First-principles data

Compound  Space group  Functional  Computed excess of the least direct gap over the band gap by DD-RSH-CAM [eV]
BaO6SrTaY  P21  DD-RSH-CAM with spin-orbit coupling  0.05
La2O2Se  I4/mmm  DD-RSH-CAM with spin-orbit coupling  0.12
InO4V  P3121  DD-RSH-CAM with spin-orbit coupling  0.04
Cd3HgTe5Tl2  Cm  DD-RSH-CAM with spin-orbit coupling  0.07